## Ba2RaAsAt3 (space group Pmmm, orthorhombic)
DFT-r2SCAN results
density ρ: 5.79 g/cm3
formation energy ΔE_cp relative to the most competing phases: 47 meV per atom

## β-MnNaO2
r2SCAN+rVV10 results
density ρ: 4.30 g/cm3
formation energy ΔE_cp relative to the most competing phases: 5 meV per atom
cohesive energy: 4.68 eV/atom
experiment: density = 4.2 g/cm³ (β)

## huntite-type GdAl3B4O12
DFT-PBE results
density ρ: 4.21 g/cm3
formation energy ΔE_cp relative to the most competing phases: -1 meV per atom
cohesive energy: 6.62 eV/atom

## WNiN2 (space group P6_3/mmc, hexagonal)
r2SCAN+rVV10 results
density ρ: 11.88 g/cm3
formation energy ΔE_cp relative to the most competing phases: 6 meV per atom
cohesive energy: 6.11 eV/atom
total DOS at the Fermi energy: 0.11 per eV per atom